{"compound": "Co4GeSi3", "space_group": "R3, #146", "system": "-1% uniaxial strain along [11-20]", "method": "GFN1-xTB (tight binding)", "strain energy per atom [meV/atom]": 0.710, "uniaxial stress (+ tensile, − compressive) [GPa]": -2.024}
{"compound": "Ti4W3IrSi8", "space_group": "Pm, #6", "system": "+3% uniaxial strain along [010], other dimensions held", "method": "PET-MAD-S 1.6 (machine-learned potential)", "remark": "doubtful: it relaxed to a cell whose proportions differ from the given one's by over 8%", "strain energy per atom [meV/atom]": 8.199, "uniaxial stress (+ tensile, − compressive) [GPa]": 5.824}